{"compound": "Tl2O", "system": "2D sheet, biaxially strained in plane by -3%", "method": "r2SCAN", "average nearest-neighbor distance [angstrom]": 2.514, "vertical height h between the lowest and highest atoms [angstrom]": 3.117, "shortest bond length from Tl to its first coordination sphere [angstrom]": 2.514, "d_max from Tl to its first coordination shell [angstrom]": 2.514}
{"compound": "ordered BaZr0.5Ti0.5O3", "space_group": "Fm-3m", "method": "PBEsol", "modulus of rigidity (Hill average) [GPa]": 105.4, "Young's modulus E in the Hill approximation [GPa]": 262.4, "elastic stiffness constant C11 [GPa]": 317.1, "elastic stiffness constant C12 [GPa]": 98.27, "elastic stiffness constant C44 [GPa]": 102.8}
{"compound": "Al2B3N3P2", "space_group": "Cm", "method": "r2SCAN", "effective mass of electrons [m0]": 0.45}
{"compound": "InGa2PAs2", "space_group": "P3m1", "method": "MACE-MPA-0 (machine-learned potential)", "heat of formation [eV per atom]": -0.3}
{"compound": "WSSe", "system": "sheet, -2.4% biaxial strain in its plane", "method": "r2SCAN", "strain energy per atom [meV atom⁻¹]": 20.15, "average in-plane stress σ_2D (+ tensile, − compressive) [N/m]": -4.566}
{"compound": "BaSc2TiO6", "space_group": "Imm2", "method": "PBEsol", "lattice parameter a [angstrom]": 5.952, "b [angstrom]": 7.724, "cell parameter along the c axis [angstrom]": 5.468, "crystal density [g/cm3]": 4.903, "average nearest-neighbor distance [angstrom]": 1.981}
{"compound": "EuPdCdCu", "space_group": "F-43m", "method": "PBEsol", "magnetization M [μB/atom]": 1.7}
{"compound": "Cd6TeS3Se2", "space_group": "Cm", "system": "+1% biaxial strain in the (001) plane", "method": "Stillinger-Weber (force field)", "mean atomic volume [Å³ per atom]": 28}
{"compound": "HfRe2", "space_group": "P63/mmc", "system": "(0001) in-plane biaxial strain of +1.5%", "method": "PBEsol", "mean atomic volume [Å³ per atom]": 17}
{"compound": "LiFeNbO4", "space_group": "P4322", "method": "PBE+U", "lattice parameter a [angstrom]": 6.301, "cell parameter along the c axis [angstrom]": 8.338}
{"compound": "RhCo2", "space_group": "P-6m2", "system": "+1% [0001] uniaxial strain", "method": "PBE", "average DOS within approximately ±0.4 eV of the Fermi level [states/eV per atom]": 1.124, "electron spin polarization in an energy window around E_F [%]": -32.07, "maximum spin magnetic moment on a single atom [μB]": 1.940, "uniaxial stress (+ tensile, − compressive) [GPa]": 3.357}
{"compound": "rock salt CaS", "space_group": "Fm-3m", "system": "sheared by +2.25% between the [110] and [001] axes", "method": "GW (G0W0@PBE)", "calculated E_gap [eV]": 4.1, "measured": "unstrained CaS (Fm-3m): band gap = 4.41 eV"}